Calculated properties

crystal; system; method; net spin on all the C atoms [electrons]; net spin on all the Si atoms [electrons]
4H-SiC; Si vacancy, 4H, charge state -1, S = 3/2, hexagonal Si site, approximately C_3v symmetry; HSE06 hybrid DFT; 2.86; 0.14